Computed values

Task: estimate the rigid-ion Morse (force field) result for ZrAl₂BaO₆ [I4̄2m] (remark: without LO-TO splitting).
Answer: highest phonon wavenumber at q = 0 (without LO–TO splitting) 828 cm^-1

Task: estimate the PET-OMat-S (machine-learned potential) result for CrFeCoAg [F-43m] (remark: without LO-TO splitting).
Answer: highest phonon wavenumber at q = 0 (without LO–TO splitting) 219 cm^-1